crystal; theory; binding energy between the layers [meV Å⁻²]; d_interlayer [Å]; interface dipole [eV]
bilayer with WTeSe on top of Mo0.5W0.5S2; r2SCAN+rVV10; 17.7; 3.48; -0.0130